Simulation summary

At the r²SCAN+rVV10 level, the etch step (*O)SiF3 + HF(g) + HF(g) → *OH + HF(g) + SiF4(g) (HF breaking the last Si-O back bond, with a second HF as the proton's relay; once the site has reacted with 1 HF) on amorphous SiO2 with 4.1 OH per nm² (at a site where one Si atom starts bonded to F at 1.56, F at 1.57, F at 1.57, O at 1.59 Å, 1.45 nm² cell) (remark: this method missed its lab check on barriers; one patch of a glass that a learned potential made; one site of one small amorphous model; the surface is metastable, as it has a lower form) shows an activation barrier (from the adsorbed state) of 1.29 eV, a transition-state energy (relative to the separated reactants) of -0.04 eV and a reverse barrier (from the adsorbed products) of 1.11 eV.

According to HSE06-D3(BJ)//r²SCAN+rVV10, the etch step (*Ge)(*Si)SiF2 → the surface without it + SiF2(g) (SiF2 leaving; once the site has reacted with 1 F2; Ge in place of one of the site's Si neighbours) on Si(100)-(2×1) passivated with one F per dimer atom (two per dimer) (1.18 nm² cell) (remark: r2SCAN+rVV10 missed its lab check on barriers; no saddle was found) has an activation barrier of 3.12 eV and an overall barrier (largest rise from any state to a later one, desorption included) of 3.12 eV.